{"formula": "amorphous InGaZnO4 cooled from the melt at 270 K/ps", "case": "O atom (bonded to 2 In, 1 Ga and 1 Zn at 1.89 to 2.29 Å), defect-free, quenched sample 3", "xc": "LAK on r2SCAN geometries", "remark": "such values missed their lab check; a learned potential made the glass; the sign means little, as η is near 1", "nuclear quadrupole coupling constant C_Q of ¹⁷O [MHz]": 2.15}